We ran r²SCAN with semicore states on a Ga atom (bonded to 4 O at 1.80 to 1.91 Å) in a-InGaZnO<sub>4</sub> at a low density of 4.75 g/cm³ (quenched, defect-free, sample ID 6) (remark: such values missed their lab check; a learned potential made the glass) and found that its ⁷¹Ga QCC (C_Q) is -27.6 MHz.